{"compound": "a free-standing (001) film of 6 cation layers cut from polar orthorhombic (Pca21) ZrO2", "system": "polar axis c, 1×2 cell, with 2 × (OH⁻ added on the positive face and H⁺ added on the negative face), doped with 1 La for Zr and 1 F for O per 53 Å² cell, dopants in the middle layers", "method": "LDA on r2SCAN+rVV10 geometries", "remark": "not checked against measurements; includes a rearrangement of a face; sensitive to the arrangement of H; its sign can depend on which middle layer the dopants took", "doping-induced change in the vacuum level difference (positive polar surface minus negative polar surface) [eV]": -1.03}
{"compound": "unsupported (-111) nanosheet comprising 6 cationic layers of m-ZrO2 (P21/c)", "system": "with 2 H2O taken up on each face, doped with 1 Al for Zr and 1 interstitial H per 44 Å² cell, dopants in the outermost cation layer", "method": "r2SCAN on r2SCAN+rVV10 geometries", "remark": "not checked against measurements; sensitive to the arrangement of H", "change in vacuum-level offset upon doping (face nearer the dopants minus far face) [eV]": -0.45}
{"compound": "a free-standing (010) film of 6 cation layers cut from polar orthorhombic (Pca21) HfO2", "system": "polar axis c, 2×1 cell, bare, doped with 1 Ti for Hf per 53 Å² cell, dopants in the middle layers", "method": "LDA on r2SCAN+rVV10 geometries", "remark": "not checked against measurements; its sign can depend on which middle layer the dopants took", "Δ(ΔE_vac) on doping (higher minus lower vacuum-level face of the undoped film) [eV]": 0.02}
{"compound": "a free-standing (0001) film of 7 cation layers cut from wurtzite (P63mc) ZnO", "system": "2×2 cell, with 2 × (OH⁻ added on the positive face and H⁺ added on the negative face), doped with 1 Ga for Zn and 1 N for O per 36 Å² cell, dopants in the outermost cation layer at the polarization's negative face", "method": "LDA on r2SCAN+rVV10 geometries", "remark": "not checked against measurements; sensitive to the arrangement of H", "doping-induced change in the vacuum level difference (positive polar surface minus negative polar surface) [eV]": 0.02}
{"compound": "a free-standing (111) film of 6 cation layers cut from polar orthorhombic (Pca21) Hf0.5Zr0.5O2", "system": "polar axis c, Hf and Zr in alternate planes, with 1 × (OH⁻ added on the positive face and H⁺ added on the negative face), doped with 2 Y for Hf and 1 O vacancy per 45 Å² cell, dopants in the outermost cation layer at the polarization's negative face", "method": "LDA on r2SCAN+rVV10 geometries", "remark": "not checked against measurements; includes a lasting rearrangement of the host; sensitive to the arrangement of H", "doping-induced change in the vacuum level difference (positive polar surface minus negative polar surface) [eV]": 0.87}
{"compound": "unsupported w-AlN(0001) film (P6_3mc, 7 cation layers)", "system": "2×2 cell (33 Å²), OH⁻ on the +P face and H⁺ on the −P face, 3 each, 1 Y-for-Al substitution(s) in the middle layers", "method": "r2SCAN+rVV10", "remark": "not checked against measurements; sensitive to the arrangement of H; its sign can depend on which middle layer the dopants took", "doping-induced change in the vacuum level difference (positive polar surface minus negative polar surface) [eV]": -0.20}
{"compound": "unsupported (-111) nanosheet comprising 6 cationic layers of m-ZrO2 (P21/c)", "system": "2 H2O adsorbed per face, 2 Gd for Zr and 1 O vacancy per 44 Å² cell, dopants in the outermost cation layer", "method": "LDA on r2SCAN+rVV10 geometries", "remark": "not checked against measurements; sensitive to the arrangement of H", "change in vacuum-level offset upon doping (face nearer the dopants minus far face) [eV]": -1.43}
{"compound": "unsupported (001) nanosheet comprising 6 cationic layers of m-Hf0.5Zr0.5O2 (P21/c)", "system": "Hf and Zr in alternate planes, 2×1 cell, bare, doped with 1 Ge for Hf per 53 Å² cell, dopants in the middle layers", "method": "LDA on r2SCAN+rVV10 geometries", "remark": "not checked against measurements; its sign can depend on which middle layer the dopants took", "Δ(ΔE_vac) on doping (higher minus lower vacuum-level face of the undoped film) [eV]": 0.16}
{"compound": "vacuum-separated Hf0.5Zr0.5O2 (101) slab containing 6 cation planes and constructed from the tetragonal structure (space group P42/nmc)", "system": "indexed on a 3.6 × 3.6 × 5.2 Å cell, Hf and Zr in alternate planes, with 2 H2O taken up on each face, doped with 2 La for Hf and 1 O vacancy per 45 Å² cell, dopants in the outermost cation layer at the face with the higher vacuum level before doping", "method": "r2SCAN+rVV10", "remark": "not checked against measurements; includes a lasting rearrangement of the host; sensitive to the arrangement of H", "Δ(ΔE_vac) on doping (higher minus lower vacuum-level face of the undoped film) [eV]": -0.92}
{"compound": "unsupported w-GaN(0001) film (P6_3mc, 7 cation layers)", "system": "2×2 cell (35 Å²), OH⁻ on the +P face and H⁺ on the −P face, 3 each, 1 In-for-Ga substitution(s) in the middle layers", "method": "LDA on r2SCAN+rVV10 geometries", "remark": "not checked against measurements; sensitive to the arrangement of H; its sign can depend on which middle layer the dopants took", "doping-induced change in the vacuum level difference (positive polar surface minus negative polar surface) [eV]": -0.10}
{"compound": "polar o-phase (Pca21) ZrO2 (001) film with 6 layers of metal ions and vacuum on both sides", "system": "polar axis along c, 1×2 supercell (53 Å²) with 2 OH⁻ adsorbed on the positive surface and 2 H⁺ on the negative surface, 1 Ba substituting for Zr and 1 oxygen vacancy, dopants in the outermost cation layer of the positive polar surface", "method": "r2SCAN+rVV10", "remark": "not checked against measurements; includes a lasting rearrangement of the host; sensitive to the arrangement of H", "doping-induced change in the vacuum level difference (positive polar surface minus negative polar surface) [eV]": 0.29}
{"compound": "a free-standing (001) film of 6 cation layers cut from polar orthorhombic (Pca21) ZrO2", "system": "polar axis c, 1×2 cell, with 2 × (OH⁻ added on the positive face and H⁺ added on the negative face), doped with 2 Sm for Zr and 1 O vacancy per 53 Å² cell, dopants in the outermost cation layer at the polarization's negative face", "method": "r2SCAN on r2SCAN+rVV10 geometries", "remark": "not checked against measurements; sensitive to the arrangement of H", "doping-induced change in the vacuum level difference (positive polar surface minus negative polar surface) [eV]": -0.07}
{"compound": "a free-standing (101) film of 6 cation layers cut from tetragonal (P42/nmc) Hf0.5Zr0.5O2", "system": "indexed on a 3.6 × 3.6 × 5.2 Å cell, Hf and Zr in alternate planes, with 2 H2O taken up on each face, doped with 2 N for O and 1 O vacancy per 45 Å² cell, dopants in the second cation layer at the face with the higher vacuum level before doping", "method": "PBEsol on r2SCAN+rVV10 geometries", "remark": "not checked against measurements; includes a lasting rearrangement of the host; sensitive to the arrangement of H", "Δ(ΔE_vac) on doping (higher minus lower vacuum-level face of the undoped film) [eV]": -0.99}
{"compound": "a free-standing (111) film of 6 cation layers cut from polar orthorhombic (Pca21) HfO2", "system": "polar axis c, with 1 × (OH⁻ added on the positive face and H⁺ added on the negative face), doped with 2 La for Hf and 1 O vacancy per 45 Å² cell, dopants in the outermost cation layer at the polarization's positive face", "method": "LDA on r2SCAN+rVV10 geometries", "remark": "not checked against measurements; sensitive to the arrangement of H", "doping-induced change in the vacuum level difference (positive polar surface minus negative polar surface) [eV]": -1.33}
{"compound": "polar o-phase (Pca21) ZrO2 (001) film with 6 layers of metal ions and vacuum on both sides", "system": "bulk polarization along c, 1×2 supercell (53 Å²) containing 2 In in place of Zr in the central layers and 1 O vacancy, with 2 OH⁻ bound to the positive termination and as many H⁺ to the negative", "method": "LDA on r2SCAN+rVV10 geometries", "remark": "not checked against measurements; includes a rearrangement of a face; sensitive to the arrangement of H; its sign can depend on which middle layer the dopants took", "doping-induced change in the vacuum level difference (positive polar surface minus negative polar surface) [eV]": -1.29}